First-principles data

With HSE12s, we obtain for the (001) surface of HfPtPd2 in Cmcm (4.6 Å film) a theoretical bandgap of 0.00 eV.
With HSE06 hybrid DFT, we obtain for a (111)-oriented slab of Rh$_{3}$Ir (with a thickness of about 11 Å) a theoretical bandgap of 0.00 eV.
Calculations on GaAg$_{3}$Pd$_{4}$ (100) in I4/mmm, tetragonal (film thickness 10.4 Å) with HSEsol yield a theoretical bandgap of 0.00 eV.
Calculations on HgZrS$_{2}$ (100) in C2/c, monoclinic (film thickness 6.2 Å) with r2SCAN meta-GGA yield a theoretical bandgap of 1.40 eV.
With optB88-vdW, we obtain for SnAg$_{2}$La in P6$_{3}$/mmc, hexagonal a theoretical bandgap of 0.00 eV.
Calculations on SnSr$_{4}$P (101) in P4/mmm, tetragonal (film thickness 17.4 Å) with HSE06 hybrid DFT yield a theoretical bandgap of 0.00 eV.
Calculations on Co2FeSi in Pm-3m with PBEsol+DMFT yield a theoretical bandgap of 0.00 eV.
Calculations on Co2MgSi in Immm with MS0 yield a theoretical bandgap of 0.00 eV.
Calculations on In$_{2}$V$_{3}$Ti in Amm2, orthorhombic with DFT (PBEsol) yield a theoretical bandgap of 0.00 eV.
With DD-r2SCANH, we obtain for HfO$_{2}$ in Pbcn, orthorhombic a theoretical bandgap of 7.20 eV. In experiments on HfO2 (amorphous), the band gap is 5.7 eV (electron energy loss spectroscopy).
With vdW-DF-cx, we obtain for the (100) surface of YZrGe in P4/nmm (12.4 Å film) a theoretical bandgap of 0.00 eV.
Calculations on InRu$_{3}$Nb$_{2}$ (110) in P4/mmm, tetragonal (film thickness 9.0 Å) with DFT (PBEsol) yield a theoretical bandgap of 0.00 eV.